Calculations on Cu<sub>3</sub>NbSe<sub>3</sub>S [R3m] with PET-OMat-S (machine-learned potential) yield a C44 of 27.32 GPa, a Poisson's ratio from the Hill-averaged bulk and shear moduli of 0.237, an isotropic aggregate V<sub>P</sub> of 3.614 km s⁻¹, a polycrystalline transverse sound velocity of 2.121 km s⁻¹ and a Debye temperature from elastic constants of 247.8 K.
With r²SCAN, we obtain for Sc<sub>5</sub>In<sub>2</sub>N<sub>7</sub> [C2/m] (ordering with C2/m symmetry, 38% of pairs unlike) a lowest q = 0 optical phonon frequency ν<sub>opt</sub> (minus sign if imaginary) of 116.1 cm^-1.
Calculations on AsB<sub>3</sub>O<sub>6</sub> [C2] (+2% [001] uniaxial strain) with LDA yield a harmonic average of the effective mass of holes over crystal directions of 3.107 m_e, a total energy per atom referenced to zero strain of 1.832 meV atom⁻¹ and an axial stress under uniaxial loading (tensile positive) of 3.374 GPa.
With optB88-vdW, we obtain for NbTa2ReSe8 [P3m1] a V/N of 22.6 Å³ per atom.
With r²SCAN, we obtain for Ru<sub>2</sub>Nb<sub>3</sub>N<sub>5</sub> [R-3m] (external pressure of 12 GPa) a V/N of 10.0 Å³ per atom.
Calculations on Pt<sub>3</sub>Sn [Pm-3m] (in the Ti<sub>3</sub>Sn lattice) with revPBE yield a calculated electronic band gap of 0.00 eV.
Calculations on B<sub>3</sub>N<sub>2</sub>Sb [P31m] with GW (G₀W₀@PBE) yield a calculated E<sub>g</sub>^dir of 2.624 eV.
With LAK, we obtain for YPd<sub>2</sub>Sb<sub>2</sub> [P4/nmm] a N(E) within ~0.2 eV of E<sub>F</sub> of 0.455 states/eV per atom.